DFT results

When O diffusion along the coincidence interface of Ir(111) with N-terminated wurtzite AlN(000-1) (matched at 4:3 surface cells, rotated by 30°, AlN strained by 1% and 1%) is calculated with GGA-PBEsol (remark: the same calculation in r2SCAN missed its lab check; an idealized interface; metastable, as the host can rebuild around the defect), the diffusion barrier of interstitial O along [-101] is 0.81 eV and the diffusion barrier of interstitial O along [1-21] is 0.81 eV. When the band of the free S-H stretch of hydrogen-bonded SH2 bonded to Zn (one mode per cell) at the reacting site after the step S-H* + HfCl4 → S-HfCl3* + HCl on zinc-blende ZnS(110) with 1 ML of H2S (one per surface Zn), one-third dissociated into SH and H (computational cell 1.2 nm² in area) is calculated with rev-vdW-DF2 (remark: the product may have lower forms), the harmonic vibrational wavenumber ν̃ is 2512 cm⁻¹. When the gas-phase dissociation Mg(EtCp)(NH2)⁺ → Mg(EtCp)⁺ + NH2 is calculated with ωB97M-V//ωB97X-D3(BJ) (remark: not checked against measurements), the dissociation energy (T = 0 K) is 1.94 eV. When Al on Si's site next to F on O's site in ZrSiO4 in I41/amd (in its lowest form at each charge) is calculated with DD-r²SCAN (remark: not checked against measurements), the relaxation volume for q = -1, EF at the VBM is 9.3 Å³ and the relaxation volume for q = -1, EF at the CBM is 5.0 Å³. When interstitial W (W(i)) in hafnium zirconate in No. 65 is calculated with HSE (remark: a lower state may be missing; spin-orbit coupling matters here, and is left out; less sure for a partly filled d or f shell; the carriers may be the host's own; a charge may not be stable; the host's gap may be too narrow; this method missed its lab check), the (2-/4-) level's depth below the conduction band minimum is 0.34 eV. When an O atom (bonded to 1 H at 0.99 Å, 1 Al at 1.94 Å and 1 In at 2.27 Å; bonded to the added H; 0.6 Å into the amorphous In3GaZn2O8 from the interface) at an In vacancy with added H (charge 0; 1.7 Å into the amorphous In3GaZn2O8 from the interface) in a stack of amorphous In3GaZn2O8 with an amorphous Al2O3 overlayer is calculated with HSE (remark: one small model of the interface), the ground-state IAO charge of O is -0.85 e. We ran r²SCAN on RuAl (CsCl prototype), Σ5 (210)[001] symmetric tilt GB, P on Al site (one solute per 1.19 nm² of boundary area) (remark: not checked against measurements) and found that its E_seg,min (from a substitutional site in bulk RuAl, negative if bound) is -0.84 eV. We ran r²SCAN+rVV10 on a free-standing (-111) film of 6 cation layers cut from monoclinic (P21/c) Hf0.5Zr0.5O2 (Hf and Zr in alternate planes, bare, doped with 1 Ca for Hf and 1 O vacancy per 44 Å² cell, dopants in the second cation layer) (remark: not checked against measurements; includes a move of the O vacancy to the surface) and found that its ⟨ECoN⟩ of Ca is 6.7, its average bond length d_avg at the Ca site is 2.321 Å, its average Bader charge on the calcium atoms is 1.58 e, its distance from the O vacancy to the nearest Ca atom is 4.82 Å and its average change in the vectors between bonded atoms far from any dopant is 0.04 Å. We ran HSE on the N–N complex (N(O)–N(O)) in monoclinic zirconium(IV) oxide in No. 14 (charge +1, spin 1/2, on the O site with 3 Zr at a mean 2.09 Å and the O site with 3 Zr at a mean 2.09 Å, about C1 symmetry, nucleus: Zr with 6 O at 2.06 to 2.29 Å and 1 N at 2.21 Å, 2.21 Å from the atom with the most spin) (remark: the isotropic part is numerically unsure by about 3 MHz; the isotropic part lacks core polarization) and found that its ⁹¹Zr isotropic hyperfine coupling constant is 4.83 MHz. When one more H atom on Al3Sc(111) with Al/Sc termination and 10.3 H per nm² already adsorbed (slab area 2.03 × 10⁻¹⁴ cm² per cell) is calculated with optB88-vdW//rev-vdW-DF2 (remark: the same calculation in rev-vdW-DF2 missed its lab check on clean surfaces; the clean surface's cell may differ in width), the change in adsorbate binding energy from the clean surface (positive = weakened, negative = strengthened) is 0.32 eV. We ran LAK on r²SCAN geometries on a Ga atom (bonded to 4 O at 1.81 to 1.88 Å) (the lower in coupling of 2 such) in amorphous Ga-Zn oxide (Ga:Zn = 1:5) (defect-free, quenched sample 5) (remark: such values missed their lab check; a learned potential made the glass) and found that its ⁷¹Ga quadrupole coupling constant (C_Q) is -12.5 MHz. When an O atom (neighbours Zn at 2.00 Å (which has 3 O), In at 2.11 Å (6 O), In at 2.20 Å (6 O), Zn at 2.38 Å (4 O); 2.7 Å from the defect) at an O vacancy holding two H (charge 0; as two H on metals; the missing O was bonded to 2 In and 2 Zn; nearest metals In at 2.1 Å, Zn at 2.2 Å, Zn at 2.4 Å, In at 2.8 Å and Zn at 3.0 Å) in In-Zn-O in the amorphous phase (In:Zn at. ratio 1:2) is calculated with LAK on r²SCAN geometries (remark: such values missed their lab check; a learned potential made the glass; includes a lasting rearrangement of the glass), the oxygen-17 quadrupolar coupling C_Q is -2.32 MHz and the electric field gradient asymmetry parameter is 0.65. We ran PBEsol on rescaled r²SCAN geometries on brittle cleavage on a (111) plane containing an interstitial hydrogen layer in iridium in No. 225 (31.27 H atoms/nm² (2 per primitive in-plane cell), charge-neutral supercell, cleaved between atomic layers 2.22 Å apart) (remark: the guests by themselves already part the crystal) and found that its change in relaxed cleavage energy per hydrogen atom (energy of segregation from the crystal to the cleaved surface, negative means embrittlement) is -1.10 eV and its relaxed (W_sep − W_sep,pure)/W_sep,pure is -103.5 %. We ran RPBE//r²SCAN+rVV10 on the reaction HCl(g) → HCl(surface, split or whole) on Ge(110), with one H on each top Ge atom, after adsorbing 0.7 HCl per nm² (1.36 nm² cell) (remark: r2SCAN+rVV10 missed its lab check on metals; a rebuilt layer, which a real surface needn't reach) and found that its ΔEr averaged over coverage from 0 to this value is 0.23 eV. When PtAl2 in Fm-3m (fluorite-type structure, in compression along [100], other stresses relaxed) is calculated with r²SCAN (remark: past the first instability in r2SCAN), the length of the most stretched Al–Al bond at 24% compressive strain is 3.235 Å, the length of the most stretched Al–Al bond at 26% compressive strain is 3.257 Å, the length of the most stretched Al–Al bond at 28% compressive strain is 3.281 Å and the length of the most stretched Al–Al bond at 30% compressive strain is 3.307 Å. When the first intermediate in the aqueous cleavage of the Si-O bond of Si(C6H5)(OH)2-OSiH3 (a cluster model of a low-k film or a silane's monolayer) by H3PO4 (3 further explicit waters, etchant at 1 mol/L, associative path; at this point: adduct) is calculated with B3LYP-D4/C-PCM, the internuclear distance of the scissile Si–O bond to the leaving group is 1.737 Å. When the reaction MoO2Br2* + SiI3* → MoO2Br* + SiBrI3* on the Si-terminated Mo5Si3(110) surface is calculated with r²SCAN+rVV10//rev-vdW-DF2 (remark: the same calculation in rev-vdW-DF2 missed its lab check; close to its periodic image, so may depend on the cell's size; the barrier may be far too high, as the top wasn't joined to the reactant; no saddle, as the path falls straight to the products), the forward barrier on the proposed reaction coordinate, measured from the reactants adsorbed apart from each other is 0.80 eV. When the band of the O-H stretch of OH bonded to Hf (one mode per cell) at the reacting site before the step O-H* + MoOCl4 → O-MoOCl3* + HCl on hydroxylated m-HfO2(-111) with 2.3 terminal and 2.3 bridging OH groups per nm² (computational cell 1.3 nm² in area) is calculated with r²SCAN+rVV10 (remark: not checked against measurements; other bonds also changed, which the equation doesn't show), the out-of-plane IR intensity per cell is 13 km/mol. We ran r²SCAN on an O atom (bonded to 3 Ga; 3.44 Å from the defect) at an O vacancy (charge +2; the missing O was bonded to 3 Ga and 1 Zn; nearest metals Ga at 1.9 Å, Ga at 2.3 Å, Zn at 2.5 Å, Ga at 2.8 Å and Ga at 3.0 Å) in Ga-Zn-O in the amorphous phase (Ga:Zn at. ratio 5:1) (remark: not checked against measurements; a learned potential made the glass; includes a lasting rearrangement of the glass; without the cell's charged background, about 0.2 eV higher per unit of positive charge; with the core hole its sign may differ) and found that its O 1s binding energy shift in the initial-state approximation, relative to the O mean in the pristine film is 0.71 eV and its initial-state O 1s core-level shift (CLS) from the same atom's binding energy in the pristine structure is 0.40 eV. When an O atom (neighbours In at 2.07 Å (which has 6 O), In at 2.07 Å (5 O), In at 2.11 Å (6 O)) in In-Zn-O in the amorphous phase (In:Zn at. ratio 5:1) (pristine, quenched model 1, 1 eV broadening, energies calibrated against the measured ZnO peak) is calculated with r²SCAN with a full core hole (remark: such values missed their lab check; a learned potential made the glass), the O K-edge onset energy (σ = 0.25 Mb) is 531.01 eV, the center of mass of the O K-edge XAS spectrum between 528 and 548 eV is 538.50 eV, the E_peak (O K-edge XAS, peak 1 of 3) is 532.6 eV, the absorption peak position E_peak at the O K edge (peak 2 of 3) is 538.5 eV and the O K-edge XANES peak position (peak 3 of 3) is 542.8 eV. When a C atom (bonded to 3 H and N; one of 6 alike) of intact adsorbed HfCp(NMe2)3 on clean (111) surface of Cu2O (coverage = 0.81/nm2) is calculated with HSE06 ΔSCF on r²SCAN+rVV10 geometries (remark: its lab check passed, but had no case like this; another termination may be more stable; the surface is metastable, as it has a lower form; partly dissociated, with a bond stretched by over 18%), the binding energy Eb of the carbon 1s level with respect to the vacuum level of the surface without adsorbates (calibrated to one measured line) is 290.27 eV. When the gas-phase TS for protolytic formation of Rh(PH2)Cl2 from RhCl3 and PH3 with release of HCl (along the triplet reaction path) is calculated with ωB97X-D3(BJ), the modulus of the imaginary frequency ω‡ is 1044 cm⁻¹, the Hirshfeld charge of the first reactant fragment is -0.24 e and the total spin population on the atoms of the first reactant is 2.06. When a W atom (in Cl2OW; bonded to O and 2 Cl, and to 2 O of the surface) of reacted WOCl4 (split into Cl2OW (on Al and O) and 2 × Cl (on Al)) on clean α-Al2O3(0001) surface (coverage = 0.73/nm2) is calculated with r²SCAN on r²SCAN+rVV10 geometries (remark: other products may be lower; less sure, as electrons probably drifted into a level that the hole pulls down), the q_Bader(W) with the core hole (hole charge included) is 2.52 e and the Bader electron gain ΔN of the adsorbate in response to core ionization (overestimates the transferred charge) is 0.55. When the reaction Si-CH3 + HBr → Si-Br + CH4 of one molecule with one Si-CH3 bond in hydrogenated amorphous silicon-carbon alloy (a-SiC:H) with 42 at.% H (model composition Si40C44H60) (at one 1.89 Å bond picked for a low product, with the attacked Si bonded to 4 C, and the leaving C to 3 H and 1 Si at angles of 104°, 109° and 122° to the bond, in the product) is calculated with r²SCAN+rVV10 (remark: the glass is a bond-switching model), the net atomic charge on the attacked Si (Bader) is 2.72 e and the Bader charge of the bromine from the molecule is -0.70 e.